Simulation summary

Q: What does optB88-vdW//rev-vdW-DF2 give for B1 vanadium monocarbide (remark: not checked against measurements)?
A: The Gibbs free energy of formation at 200 °C (harmonic approximation) is -0.510 eV/atom, the Gibbs free energy of formation at 300 °C (harmonic approximation) is -0.507 eV/atom and the Gibbs free energy of formation at 400 °C (harmonic approximation) is -0.505 eV/atom.

Task: estimate the optB88-vdW//rev-vdW-DF2 result for AlN (aluminium nitride) (remark: not checked against measurements).
Answer: Gibbs free energy of formation at 200 °C from solid Al and N₂ gas at 1 bar (harmonic approximation) -1.393 eV/atom, Gibbs free energy of formation at 300 °C from solid Al and N₂ gas at 1 bar (harmonic approximation) -1.339 eV/atom and Gibbs free energy of formation at 400 °C from solid Al and N₂ gas at 1 bar (harmonic approximation) -1.286 eV/atom

Task: estimate the r2SCAN+rVV10//rev-vdW-DF2 result for VF₅ (vanadium(V) fluoride) (Pnma, #62) (remark: not checked against measurements; has imaginary modes).
Answer: Gibbs free energy of formation at 200 °C from solid V and F₂ gas at 1 bar (harmonic approximation) -2.619 eV/atom, Gibbs free energy of formation at 300 °C from solid V and F₂ gas at 1 bar (harmonic approximation) -2.556 eV/atom and Gibbs free energy of formation at 400 °C from solid V and F₂ gas at 1 bar (harmonic approximation) -2.493 eV/atom

Q: What does RPBE//rev-vdW-DF2 give for CrB-type NbB (Cmcm) (remark: not checked against measurements)?
A: The Gibbs free energy of formation at 200 °C (harmonic approximation) is -0.780 eV/atom, the Gibbs free energy of formation at 300 °C (harmonic approximation) is -0.775 eV/atom and the Gibbs free energy of formation at 400 °C (harmonic approximation) is -0.771 eV/atom.